{"compound": "Nd(HSeO3)(SeO3)·2H2O", "space_group": "P212121, No. 19", "method": "r2SCAN+rVV10", "mean Bader basin volume (Nd) [Å³]": 16.1, "mean Bader basin volume (H) [Å³]": 1.9, "mean Bader basin volume (Se) [Å³]": 16.2, "mean Bader basin volume (O) [Å³]": 16.2}
{"compound": "InSe2", "space_group": "C2/m", "method": "r2SCAN+rVV10", "electrons per atom (filled shells, In 5s)": 1.0, "band centre from the valence band top (filled shells, In 5s) [eV]": -6.04, "electrons per atom (filled shells, In 5p)": 1.6, "electrons per atom (filled shells, Se 4p)": 4.4, "band centre from the valence band top (filled shells, Se 4p) [eV]": -2.79}
{"compound": "stannite copper magnesium tin selenide", "system": "119Sn Mössbauer resonance", "method": "r²SCAN", "isomer shift against CaSnO3 or SnO2 (Sn) [mm/s]": 1.87, "quadrupole splitting (Sn) [mm/s]": -0.02, "field gradient Vzz (Sn) [×10²¹ V/m²]": 0.192, "field gradient's asymmetry (Sn)": 0.00}
{"compound": "In4CrCl7", "space_group": "C2/m, No. 12", "method": "r2SCAN+U+rVV10", "electrons per atom (filled shells, In 5s)": 1.7, "band centre from the Fermi level (filled shells, In 5s) [eV]": -3.42, "electrons per atom (filled shells, In 5p)": 1.0, "electrons per atom (filled shells, Cr 3d)": 4.5, "band centre from the Fermi level (filled shells, Cr 3d) [eV]": -3.28, "electrons per atom (filled shells, Cl 3p)": 5.4}
{"compound": "BiMgCoO5", "space_group": "P21/c, No. 14", "method": "r2SCAN+U", "nearest neighbours (Co–O) [Å]": 1.85, "nearest neighbours (Mg–O) [Å]": 1.98, "nearest neighbours (Bi–O) [Å]": 2.06}
{"compound": "TiTa2Nb6", "space_group": "C2/m", "method": "r²SCAN", "states at the Fermi level [per eV per atom]": 1.37}
{"compound": "Y5AlSe4", "space_group": "I4/m, No. 87", "method": "r²SCAN", "states at the Fermi level [per eV per atom]": 0.31}
{"compound": "Ta2FePt6", "space_group": "C2/m, No. 12", "method": "r²SCAN", "states at Fermi level with spin-orbit coupling [per eV per atom]": 0.44, "cohesive energy with spin-orbit coupling [eV/atom]": 6.19}
{"compound": "indium(I) sulfide", "space_group": "P31m, No. 157", "method": "r2SCAN+rVV10", "reflectance (450 nm) [%]": 53, "reflectance (550 nm) [%]": 53, "reflectance (633 nm) [%]": 55, "reflectance (650 nm) [%]": 55}
{"compound": "CsRb2VSe4", "space_group": "I-42m", "method": "r2SCAN+rVV10", "volume [Å³ per atom]": 35.3}
{"compound": "SrRh2Sb2", "space_group": "I4/mmm", "method": "r²SCAN", "volume [Å³ per atom]": 22.9}
{"compound": "Pd2Ag3", "space_group": "P21/m, No. 11", "method": "r²SCAN", "mean interband ε2 from 800 to 2500 nm": 30}